With r²SCAN, we obtain for HfV2Ta6C6 (space group Immm) an average bond length from V to its 4 closest atoms of 2.142 Å.